[r²SCAN+rVV10] palladium monosulfide (No. 123): formation enthalpy = -0.10 eV per atom [expt.: PdS (P42/m): formation enthalpy = -75 kJ/mol]
[DFT (r2SCAN)] Rb2Lu3AsS4 (No. 166): formation enthalpy = -2.02 eV per atom
[DFT (PBE)] Cu2WS4 (I-42m): formation enthalpy = -0.47 eV per atom
[r²SCAN+U] Rb2CrF4 (No. 64): formation enthalpy = -2.90 eV per atom
[DFT (r2SCAN)] scandium orthoniobate (No. 12): formation enthalpy = -3.19 eV per atom
[hybrid DFT (HSE06)] Mg3VO4 (Cmmm): formation enthalpy = -2.72 eV per atom
[DFT (PBE)] Ti2Mo2AlC3 MAX phase: formation enthalpy = -0.58 eV per atom
[r²SCAN+rVV10] SbXeBr3 (I213): formation enthalpy = -0.56 eV per atom
[DFT (PBE)] L12 CoNi3 (Pm-3m): formation enthalpy = 0.01 eV per atom
[r²SCAN+rVV10] CsLiHg2S3 (R3m): formation enthalpy = -0.76 eV per atom
[DFT (r2SCAN)] Mn2FeRhPt2 (No. 129): formation enthalpy = -0.54 eV per atom
[DFT (r2SCAN)] BaCrAs (P4/nmm): formation enthalpy = -0.77 eV per atom
[DFT (PBE)] LaZr6S8 (R-3): formation enthalpy = -1.43 eV per atom
[r²SCAN0] InOOH-type scandium oxide hydroxide: formation enthalpy = -2.88 eV per atom [expt.: ScO(OH) (orthorhombic): formation enthalpy = -1093.3 kJ/mol (298 K)]
[DFT (PBE)] Zr2Rh2In (P4/mbm): formation enthalpy = -0.71 eV per atom
[DFT (r2SCAN)] Mn3GeN (No. 140): formation enthalpy = -0.39 eV per atom
[DFT (r2SCAN)] La3SiCl2 (Immm), no spin: formation enthalpy = -1.62 eV per atom
[DFT (r2SCAN)] Cs2Co3S4 (No. 72): formation enthalpy = -0.85 eV per atom
[r²SCAN+U+rVV10] MnTi2O4 (No. 88): formation enthalpy = -2.86 eV per atom
[r²SCAN+U] Ba2CeUO6 (No. 12): formation enthalpy = -3.54 eV per atom
[r²SCAN+rVV10] NbZn (No. 166): formation enthalpy = -0.20 eV per atom
[DFT (r2SCAN)] La2Pt (No. 14): formation enthalpy = -0.89 eV per atom
[DFT (r2SCAN)] LiNdPb6 (P4/mmm): formation enthalpy = -0.32 eV per atom
[DFT (r2SCAN)] Sr4Ni3O9 (No. 5): formation enthalpy = -2.09 eV per atom